{"compound": "Cs2Sr2PAs", "space_group": "No. 99", "method": "MACE-MPA-0 (machine-learned potential)", "ΔHf [eV per atom]": -0.77}
{"compound": "Nb5CoRu5Pt intermetallic", "space_group": "No. 44", "method": "OFR2", "remark": "doubtful: it includes the strain energy of another functional's geometry", "ΔHf [eV per atom]": -0.25}
{"compound": "tantalum arsenide (TaAs)", "space_group": "No. 63", "method": "hybrid DFT (HSE06)", "volume per atom [Å^3/atom]": 16.8}
{"compound": "Ba3Mg2Cu2As4 (barium magnesium copper arsenide)", "space_group": "No. 164", "method": "optB88-vdW", "ΔHf [eV per atom]": -0.93}
{"compound": "tetragonal copper cadmium germanium selenide", "system": "biaxial ε∥ = -3%, (100) plane", "method": "DFT (r2SCAN)", "volume per atom [Å^3/atom]": 22.6}
{"compound": "S", "space_group": "P3221", "system": "+1.5% uniaxial strain along [0001], other dimensions held", "measured": "unstrained S (native sulfur, Fddd): band gap 2.6 eV (approximate)", "method": "RS-DDH", "computed bandgap energy [eV]": 3.59}
{"compound": "MnFePt2Ni4", "space_group": "Pmm2", "method": "CHGNet 0.3.0 (machine-learned potential)", "volume per atom [Å^3/atom]": 12.4}
{"compound": "PtTiGeSi", "space_group": "No. 99", "method": "DFT (r2SCAN)", "ΔHf [eV per atom]": -0.43}
{"compound": "Ga4SbN3", "space_group": "No. 186", "method": "DFT (r2SCAN)", "C44 [GPa]": 61.56, "ν (Hill average)": 0.306, "longitudinal sound velocity vl (polycrystalline) [km/s]": 5.527, "aggregate shear-wave velocity VS [km/s]": 2.923, "Debye temperature from elastic constants [K]": 394.4}
{"compound": "Ir2NbVO8 (iridium niobium vanadium oxide)", "space_group": "No. 47", "method": "DFT (LDA)", "DOS within ~0.4 eV of EF [states/eV per atom]": 0.432, "spin polarization near EF [%]": 23.47, "highest spin magnetic moment among all atomic sites [μ_B]": 0.714}
{"compound": "Au2AsPO8", "space_group": "No. 81", "method": "hybrid DFT (HSE06)", "computed bandgap energy [eV]": 3.45}
{"compound": "C8H6I4", "space_group": "No. 2", "system": "at a pressure of 1.5 GPa", "method": "TASK", "direction-averaged hole mass mh (harmonic mean) [m_0]": 0.969}